Crystal & Symmetry & Case & Method & Calculated largest energy gap near the Fermi level [eV] & Calculated ε(lowest unoccupied) − ε(highest occupied) [eV] \\
\hline
monoclinic gadolinium pyrosilicate & C2/m, no. 12 & Si-site Sb (Sb(Si)), 1 in 6 & DFT-PBEsol & 1.515 & 0.499 \\